With scalar-relativistic r2SCAN, we obtain for the Si + Sn system (two neutral atoms in free space) (lowest-energy electronic solution found) a highest occupied orbital energy (2.2 Å apart) of -5.03 eV. Calculations on the gas-phase reaction Al(CH3CH(CH2)CH3)Cl2 → Al(CH3CH(CH2)CH3)Cl + Cl with rev-vdW-DF2//PBE0-D3(BJ) (remark: not checked against measurements) yield a reaction enthalpy at 298 K of 475.1 kJ/mol. Calculations on an O atom (neighbours Ga at 1.84 Å (which has 4 O), In at 2.06 Å (4 O), In at 2.22 Å (6 O); 2.46 Å from the defect) at an O vacancy (charge +2; the missing O was bonded to 2 In and 1 Ga; nearest metals Ga at 2.1 Å, In at 2.5 Å, In at 2.5 Å, Ga at 2.6 Å and Ga at 3.3 Å) in InGaZnO$_4$ with an amorphous structure (spectrum broadened by 1 eV, photon energies calibrated using the experimental ZnO peak) with r2SCAN with a full core hole (remark: not checked against measurements; a learned potential made the glass) yield a peak cross-section of the O K-edge absorption (1st of 2 peaks) of 0.97 Mb and a peak cross-section of the O K-edge absorption (2nd of 2 peaks) of 0.58 Mb. Calculations on CO on Co/Si-terminated CoSi(100) in the presence of preadsorbed SiCl (9.4 × 10¹⁴ cm⁻²) (periodic surface cell of 1.17 square nanometres) with rev-vdW-DF2 (remark: the layer rearranges into a higher form than its reference, and a lower one may exist) yield a shortest bond from adsorbate C to surface Co of 1.75 Å and a C-O bond length within the adsorbate of 1.15 Å. Calculations on the gas-phase reaction WF2Cl4 → WF2Cl3 + Cl with r2SCAN-D4//PBE0-D3(BJ) yield a bond dissociation enthalpy at 298 K of 270.0 kJ/mol. With r2SCAN with spin–orbit coupling, we obtain for orthorhombic RhGa$_3$ in Cmcm (r2SCAN-optimized geometry with lattice parameters a < c < b) a product ρλ of resistivity and mean free path (constant mean free path, along a) of 20.8 ×10⁻¹⁶ Ω m², a product ρλ of resistivity and mean free path (constant mean free path, along b) of 14.6 ×10⁻¹⁶ Ω m², a product ρλ of resistivity and mean free path (constant mean free path, along c) of 14.7 ×10⁻¹⁶ Ω m² and a product ρλ of resistivity and mean free path (constant mean free path, from the conductivity's mean over directions) of 16.2 ×10⁻¹⁶ Ω m². With r²SCAN, we obtain for an O atom (bonded to 4 In; 3.66 Å from the defect) at an O vacancy (charge 0; the missing O was bonded to 2 In, 1 Ga and 1 Zn; nearest metals Zn at 1.5 Å, In at 1.9 Å, Ga at 2.5 Å, In at 2.6 Å and Zn at 3.1 Å) in amorphous In-Ga-Zn oxide (In:Ga:Zn = 2:1:2) (remark: not checked against measurements; a learned potential made the glass; with the core hole its sign may differ) an initial-state O 1s binding-energy shift (relative to its element's mean in the defect-free film) of 0.51 eV and an initial-state O 1s binding-energy shift (relative to the same atom without the defect) of -0.16 eV. Calculations on Ni(CH2CHCH2)Cp adsorbed on Ni/Si-terminated NiSi(111) precovered with 2.6 Si per nm² (periodic surface cell of 1.16 square nanometres) with optB88-vdW//rev-vdW-DF2 (remark: the same calculation in rev-vdW-DF2 missed its lab check on clean surfaces) yield a formation energy (against Ni(CH2CHCH2)Cp(g)) of -1.80 eV and a change in adsorption energy from the clean surface (positive if weaker) of 0.24 eV. Calculations on the gas-phase dissociation SiF2(NEtMe)⁺ → SiF2⁺ + NEtMe with ωB97M-V//ωB97X-D3(BJ) (remark: not checked against measurements) yield a dissociation energy at 0 K of 5.70 eV. Calculations on hexagonal HfRhGe in P$\bar{6}$2m (r2SCAN-optimized geometry) with r2SCAN with spin–orbit coupling yield a product ρλ of resistivity and mean free path (constant mean free path, along a) of 25.3 ×10⁻¹⁶ Ω m², a product ρλ of resistivity and mean free path (constant mean free path, along c) of 13.2 ×10⁻¹⁶ Ω m² and a product ρλ of resistivity and mean free path (constant mean free path, from the conductivity's mean over directions) of 19.4 ×10⁻¹⁶ Ω m². With rev-vdW-DF2 on r2SCAN+rVV10 geometries, we obtain for isolated W atom on a suspended pristine InSe monolayer (remark: not checked against measurements; a trap on the path costs more to leave) a barrier to pass through the sheet from where it lands of 0.15 eV. With B2GP-PLYP-D3(BJ)//ωB97X-D3(BJ), we obtain for gaseous CNMe (name: methyl isocyanide) (remark: not checked against measurements; the ion is at best metastable) an anion vertical detachment energy (the anion is in loosely held pieces) of 4.17 eV. Calculations on oxygen atoms inserted at random interstitial positions in cubic cobalt disilicide (CoSi$_2$) in Fm$\bar{3}$m (defect-to-lattice-site ratio 12.1:100, frozen ions, orientationally averaged) with LDA + Kubo-Greenwood on PBEsol geometries (remark: not checked against measurements) yield a residual resistivity of 185 μΩ cm and a residual resistivity per defect concentration of 15 μΩ cm per % of sites. With r²SCAN, we obtain for an O atom (bonded to 2 In and 2 Zn at 1.97 to 2.21 Å) in In-Ga-Zn oxide (amorphous, 3:1:2 metal atomic ratio) (non-defective cell, melt-quench realization 5) (remark: such values missed their lab check; a learned potential made the glass) a quadrupole coupling C_Q of ¹⁷O of -1.68 MHz and a field-gradient asymmetry η of 0.47. With HSE06 on r2SCAN geometries, we obtain for an In atom (bonded to 6 O; 4.00 Å from the defect) at interstitial H (charge -1; as H on metal; nearest metals Ga at 1.6 Å, In at 2.7 Å, Zn at 2.8 Å, In at 3.1 Å and Ga at 3.5 Å) in amorphous In-Ga-Zn oxide (In:Ga:Zn = 2:2:1) (remark: such values missed their lab check, which had only other elements; a learned potential made the glass; usually not the lowest form at this charge; includes a lasting rearrangement of the glass) a quadrupole coupling C_Q of ¹¹⁵In of 257 MHz. Calculations on the gas-phase ligand exchange via proton transfer MoCl$_5$ + HN(CH$_3$)$_2$ → Mo(N(CH$_3$)$_2$)Cl$_4$ + HCl with transition-state theory with Eckart tunneling on r2SCAN-D4//ωB97X-D3(BJ) (remark: the same calculation in ωB97M-V missed its lab check on rates) yield a log10 of the rate constant in cm³ molecule⁻¹ s⁻¹ (100 °C, high-pressure limit) of -16.3, a log10 of the rate constant in cm³ molecule⁻¹ s⁻¹ (200 °C, high-pressure limit) of -16.1, a log10 of the rate constant in cm³ molecule⁻¹ s⁻¹ (300 °C, high-pressure limit) of -15.8 and a log10 of the rate constant in cm³ molecule⁻¹ s⁻¹ (400 °C, high-pressure limit) of -15.6. Calculations on the Ar + Cs system (two neutral atoms in free space) (lowest-energy electronic solution found, head-on encounter, energy as E$_{CM}$) with scalar-relativistic PBE0 (remark: not checked against measurements) yield a distance of closest approach (at 1000 eV) of 0.601 Å and a distance of closest approach (at 3000 eV) of 0.4076 Å. With r²SCAN, we obtain for Ru at the Mo(110)/α-quartz SiO$_2$(0001) coincidence interface with O-terminated SiO$_2$ (on the most loosely packed Mo site, 1.19 nm²/solute, 17:6 matched surface cells, rotated 4.7°, SiO$_2$ strained by -0.9%/-4.3%) (remark: not checked against measurements; an idealized interface, with no sites tried inside the SiO2; the partner has distorted) a segregation energy from a substitutional site in bulk Mo (negative if bound) of -0.16 eV. With rev-vdW-DF2//r2SCAN+rVV10, we obtain for hydroxylated m-HfO$_2$($\bar{1}$11) [2.3 terminal + 2.3 bridging OH nm⁻², 1.5 OH nm⁻² → Br] (in-plane supercell area: 1.31 nm2) a shift of the vacuum level from the unmodified surface (against the potential deep in the slab) of 0.20 eV. With ωB97M-V/SMD//B3LYP-D4, we obtain for H$_2$SO$_4$-facilitated water attack on cluster-modeled SiO$_2$ (Si(OH)$_2$F-OSiH$_3$) with Si-O bond rupture in an aqueous medium (3 extra explicit H2O, [preassociated etchant] = 1 M, associative mechanism) (remark: this method missed its lab check) an electronic energy of the third intermediate relative to the separated reactants (adduct) of -13.0 kJ/mol, an electronic energy of the fourth transition state relative to the separated reactants (Si-O breaks) of -8.0 kJ/mol and an electronic energy of the product complex relative to the separated reactants of -33.8 kJ/mol. Calculations on the gas-phase dissociative ionization e⁻ + TiCpH → TiH⁺ + Cp + 2 e⁻ with B2GP-PLYP-D3(BJ)//ωB97X-D3(BJ) (remark: not checked against measurements) yield a thermochemical threshold energy at 0 K of 11.02 eV. With rev-vdW-DF2, we obtain for the surface reaction C$_2$H$_4$(ads) → CH$_2$CH(ads) + H(ads) on C49-TiSi$_2$(021) with Si termination (lattice parameters a < c < b) (remark: this method missed its lab check) an activation barrier from the adsorbed reactant of 0.82 eV and an energy of the transition state relative to the gas-phase reactant of -0.36 eV. With vdW-DF2, we obtain for SiH(NMe2)3 adsorbed on bare Ni(111) (coverage 1.20 per nm², reacted: split into SiC6H18N3 (on Ni) and H (on Ni), 1 Si-H bond opened) (remark: the same calculation in r2SCAN+rVV10 missed its lab check; other products may be lower) a reactive adsorption energy from the gas (negative if exothermic) of -0.98 eV. With GGA-PBEsol, we obtain for cubic silicon (Si) in Fd$\bar{3}$m ((111)[11$\bar{2}$] shear at a constant hydrostatic pressure of 8 GPa, other stress components relaxed, stress and strain relative to the hydrostatic state) a true shear stress (at 1.4% shear strain) of 0.73 GPa, a true shear stress (at 3.5% shear strain) of 1.74 GPa, a true shear stress (at 7% shear strain) of 3.11 GPa, a true shear stress (at 10.5% shear strain) of 4.07 GPa, a true shear stress (at 14% shear strain) of 4.69 GPa and a true shear stress (at 17.5% shear strain) of 5.12 GPa.